We ran HSE06 on a Mn-for-Mg substitution (Mn_Mg) in MgYAu2 (P63/mmc) (1 in 8) and found that its ΔE_sub is 0.47 eV. We ran HSE06@PBE on Sn3S4Se2 (C2/m) and found that its calculated lowest direct bandgap is 1.735 eV. We ran r2SCAN+rVV10 on the (100) Sc2MnGe2 surface (P4/mbm) (9.8 Å film) (remark: not the ground state) and found that its mean density of states in a window of roughly ±0.2 eV centred on EF is 0.530 states/eV per atom, its spin polarization near the Fermi level is 10.11 % and its maximum local spin moment is 4.202 μB. We ran N12-SX on the (11-20) HgIn4P4S surface (R3m) (6.2 Å film) and found that its calculated lowest direct bandgap is 1.723 eV. When the (110) Ba9Ga4 surface (I4/m) (9.4 Å film) is calculated with HISS (remark: doubtful: it includes the strain energy of another functional's geometry), the surface energy σ is 0.48 J/m². When BaPtAuAs2 (P4/nmm) is calculated with SOGGA, the mean density of states in a window of roughly ±0.4 eV centred on EF is 0.322 states/eV per atom. We ran PBEsol on a Co-for-Ni substitution (Co_Ni) (site 1 of 2) in CaNi4O8 (R-3m) (1 in 8) and found that its mean density of states in a window of roughly ±0.4 eV centred on EF is 0.606 states/eV per atom, its spin polarization near the Fermi level is 28.03 %, its total magnetization of the cell is 2.564 μB and its maximum local spin moment is 1.314 μB. We ran N12 on Zr2Al3 (Fdd2) and found that its mean density of states in a window of roughly ±0.2 eV centred on EF is 0.577 states/eV per atom. We ran PET-OMAD-S (machine-learned potential) on Ge substituting for As in Sc5Co2As (Fmmm) (1 in 4) and found that its ΔE_sub is 0.84 eV. We ran HSEsol on a (11-20)-oriented film of La2PtPd (about 8 Å thick ({110} on the underlying cubic axes), with Lu for the outermost La) and found that its vacuum work function is 3.74 eV. We ran r2SCAN on the (100) surface of RhAgTe4 (P2/m) (5.1 Å film) and found that its mean nearest-neighbour distance is 2.669 Å, its separation of the film's two opposite outermost atomic planes is 2.727 Å and its minimum distance between any two atoms is 2.632 Å. When a neutral Au monovacancy (V_Au) in NbAuAl (I4mm) (27-atom cell, from the pure elements) is calculated with r2SCAN, the energy of formation is 1.14 eV.